Computed values

| compound | system | theory | remark | result |
|---|---|---|---|---|
| monolayer GeSe in the SnS structure | strained by -2% along zigzag and clamped along armchair, atoms relaxed from a polar structure | HSE06 on r²SCAN+rVV10 geometries | not checked against measurements | calculated bandgap energy 1.69 eV |
| amorphous SiO2 containing one OH for every six silicon atoms (simulated as Si36O75H6) | reaction Si-OH + NH3 → Si-NH2 + H2O of one molecule with one Si-OH bond, local geometry of one 1.61 Å bond selected for an energetically low transition state: target Si linked to 4 O, outgoing O to 1 H and 1 Si at 125° relative to the reacting bond | r²SCAN on r²SCAN+rVV10 geometries | the same calculation in r2SCAN+rVV10 missed its lab check on reaction energies; the glass is a bond-switching model | E_products − E_reactants (free molecule and empty glass as reactants, byproduct removed to the gas phase) 0.62 eV |